Calculated properties

r2SCAN+rVV10//rev-vdW-DF2 predicts that the reaction HCOOH* → HCOO* + H* on Ru(10-15) precovered with 1.2 dmbd per nm² (1.69 nm² cell, dmbd: 2,3-dimethylbutadiene) (remark: the same calculation in rev-vdW-DF2 missed its lab check on clean surfaces' barriers; any barrier to entering the layer is left out) has an Ea,app (from the gas-phase reactant) of -1.05 eV.